DFT results

PBEsol ΔSCF on r²SCAN+rVV10 geometries predicts that an N atom (in a molecule with no bond to the surface; bonded to 2 C and Hf; one of 4 alike) of intact adsorbed Hf(NEtMe)4 on α-cristobalite SiO2(101) with 4.9 single silanols per nm² (coverage 0.61 per nm²) (remark: its lab check passed, but had no case like this; at best metastable, as a reacted form is lower) has a N 1s core-electron binding energy (CEBE) from the adsorbate-free substrate's vacuum level on a scale anchored to one measured line of 403.11 eV.
harmonic transition-state theory on rev-vdW-DF2 predicts that H loss from SiH2Cl2* to give SiHCl2* and H* on the Si-terminated (111) facet of C54-type TiSi2 already carrying 8.8 Si adatoms per nm² (in-plane cell area 1.36 nm²) (remark: this method missed its lab check on clean surfaces' barriers) has a log10 k_fwd (s⁻¹) at 200 °C of 3.4, a log10 k_fwd (s⁻¹) at 300 °C of 4.9, a log10 k_fwd (s⁻¹) at 400 °C of 6.0, a lg(k_rev/s⁻¹) at 300 °C, site-normalised, unit coverages of 0.7 and a log10 γ at 300 °C, γ = reaction probability per gas-surface collision of -7.9.
DFT (r2SCAN) gives the (C_{O} + Lu_{Hf}) complex in monoclinic HfO2 (charge +3, at a 3-fold site of O, C1 symmetry, atom: the defect's C, with 2 O and 2 Hf as neighbours) (remark: the structure may be metastable in r2SCAN) an ω_E (stiffest axis, all other atoms clamped) of 1071 1/cm, an Einstein wavenumber along the intermediate principal axis (all other atoms fixed) of 972 1/cm and an Einstein-oscillator wavenumber ν̃_E for one atom vibrating along its axis of smallest force constant in an otherwise rigid lattice of 517 1/cm.
PBE0-D3(BJ)//ωB97X-D3(BJ) gives the reactant complex of the gas-phase protolysis Co(tmeda)Cl2 + HCOOH → Co(tmeda)(HCOO)Cl + HCl (quartet; tmeda: tetramethylethylenediamine) (remark: not checked against measurements) a 298 K enthalpy referenced to the isolated reactants of -53.7 kJ mol⁻¹.
DFT (r2SCAN) gives the N-decorated hcp Ru (10 -6 -4 1)/(8 -6 -2 -9) 70° asymmetric GB (lowest arrangement found, 1.99 solute atoms per nm²) (remark: a lower structure may exist) a min. N-Ru interatomic distance, d_min of 1.93 angstrom, a Bader charge averaged over the nitrogen impurity atoms of -0.99 e and a mean Voronoi volume V_Vor per N impurity atom of 10.5 Å^3.
r²SCAN+rVV10 gives a surface Si atom (bonded to 3 Si, and to Hf of the adsorbate; 0.2 Å above the adsorbate-free surface's top heavy atom) beside the adsorbed product of the step Si-H* + HfCp(NMe2)3 → Si-Hf(C5H5)(NMe2)2* + HNMe2 on Si(100)-(2×1), with one H on each dimer atom (coverage 0.85 per nm²) (remark: the product may have lower forms) a smallest bond length d(Si–Si) of 2.38 angstrom, a largest bond length d(Si–Si) of 2.43 angstrom and a d(Si–Hf_ads) of 2.78 angstrom.
ωB97M-V//r²SCAN+rVV10 gives CO2 adsorbed on the clean, buckled-dimer Ge(100)-p(2×2) surface (molecular adsorption, coverage 0.78 nm⁻²) (remark: the same calculation in r2SCAN+rVV10 missed its lab check) a binding energy to the surface (negative if bound) of -0.31 eV.
HSE06 on r²SCAN geometries predicts that an O atom (bonded to 3 Ga; 2.90 Å from the defect) at interstitial H (charge -1; as H on metal; nearest metals Zn at 1.7 Å, Zn at 1.9 Å, In at 2.2 Å, Ga at 2.7 Å and Ga at 3.1 Å) in amorphous InGaZnO4 (cooled at 3 K/ps) (remark: such values missed their lab check; a learned potential made the glass; usually not the lowest form at this charge; includes a lasting rearrangement of the glass) has a C_Q(¹⁷O) of 5.80 MHz.